Calculated properties

Q: What does r2SCAN+rVV10//rev-vdW-DF2 give for SiCl4 adsorbed on Si-terminated HfSi(210) (axes b < c < a) (remark: the same calculation in rev-vdW-DF2 missed its lab check on binding energies)?
A: The harmonic Gibbs free energy of adsorption at 10 Pa and 200 °C is 0.51 eV, the harmonic Gibbs free energy of adsorption at 10 Pa and 300 °C is 0.74 eV and the harmonic Gibbs free energy of adsorption at 10 Pa and 400 °C is 0.97 eV.

Task: estimate the DFT-LDA result for wurtzite-type GaN with lutetium substituted on 50% of the cation sites (stress-free, one quasi-random Ga24Lu24N48 cell, single domain) (remark: not checked against measurements).
Answer: C11 236 GPa, C12 141 GPa, C13 128 GPa, C33 165 GPa and C44 72 GPa

Task: estimate the r2SCAN+rVV10 result for one Pt adatom on free-standing 1L 1H-MoS2 with one substitutional Nb (Nb_Mo) (where it lands) (remark: this method missed its lab check).
Answer: absolute out-of-plane displacement from the sheet mid-plane 2.75 Å

Q: What does rev-vdW-DF2//r2SCAN+rVV10 give for the ligand transfer F* + SiCl2(CH3)2 → Cl* + SiFCl(CH3)2, which hands Cl to a top Zn atom (originally bonded to 4 F and 1 O) on fluorinated wz-ZnO(10-10), 11.9 F nm⁻² (1.34 nm² cell) (remark: r2SCAN+rVV10 missed its lab check on barriers; a higher saddle may lie on the way; the surface is metastable, as it has a lower form)?
A: The activation barrier relative to the adsorbed state is 0.55 eV, the TS energy relative to separated reactants is 0.07 eV, the reverse barrier from the adsorbed products is 1.38 eV and the overall activation barrier including product desorption (maximum energy increase from any state to a subsequent one) is 0.55 eV.

Q: What does HSE06 ΔSCF on r2SCAN+rVV10 geometries give for a C atom (in C5HF6O2; bonded to 3 F and C; C-F 1.33 to 1.35 Å, C-C 1.56 Å) of reacted hexafluoroacetylacetone (enol) (split into C5HF6O2 (on Ga and O) and H (on O)) on bare β-Ga2O3(010) (coverage 0.73 per nm²) (remark: its lab check passed, but had no case like this; the surface is metastable, as it has a lower form; other products may be lower)?
A: The BE(C 1s) relative to E_vac of the surface prior to adsorption (single-line experimental calibration) is 297.68 eV.

Q: What does r2SCAN+rVV10 give for the reaction [C4H7O2]* + Mo(CO)6 → [C4H7O2]Mo(CO)5* + CO at a full inhibitor layer of butanoic acid (bound by nPrCOOH + OH* → C4H7O2* + H2O; 4.5 per nm²) on amorphous Al2O3 with 7.2 OH/nm² (1.11 nm² cell) (remark: one patch of a glass that a learned potential made; the slab has a lower form)?
A: The reacting Mo-O distance at the transition state is 2.76 Å and the reacting Mo-C distance at the transition state is 2.98 Å.

Task: estimate the HSE06 on r2SCAN geometries result for an O atom (bonded to 1 In, 1 Ga and 1 Zn; to 2 In, 1 Ga and 1 Zn without the defect; 1.97 Å from the defect) at an O vacancy (charge +2; the missing O was bonded to 1 In, 1 Ga and 2 Zn; nearest metals Zn at 1.9 Å, Ga at 2.4 Å, Zn at 2.5 Å, In at 2.6 Å and Ga at 3.4 Å) in InGaZnO4 with an amorphous structure (remark: such values missed their lab check; a learned potential made the glass; includes a lasting rearrangement of the glass).
Answer: ¹⁷O quadrupolar coupling constant C_Q 5.02 MHz

Q: What does detailed balance with unit sticking on r2SCAN+rVV10//rev-vdW-DF2 give for the N2H4/Ru(0001) adsorption system (remark: the same calculation in rev-vdW-DF2 missed its lab check on binding energies)?
A: The log10 of the thermal desorption rate constant k_des in s⁻¹ at 200 °C is -2.5, the log10 of the thermal desorption rate constant k_des in s⁻¹ at 300 °C is 0.9 and the log10 of the thermal desorption rate constant k_des in s⁻¹ at 400 °C is 3.2.